Computed values

DFT (r2SCAN) run on LiBiS2 (Fdd2), v_Bi⁰ defect, Bi-rich conditions finished: formation energy = 2.43 eV
RPBE run on NaNi30Zn20InGe4 (0 0 1) surface (C2/m) finished: RPBE adsorption energy of O = 0.23 eV, *CO adsorption energy ΔE from RPBE = -1.31 eV, O adsorption energy minus CO adsorption energy (RPBE) = 1.54 eV